{"formula": "orthorhombic intermetallic MoPt6Ni5(001) surface", "sg": "Immm, #71", "case": "11.4 Å film", "xc": "PBEsol", "calculated band-gap energy [eV]": 0.0}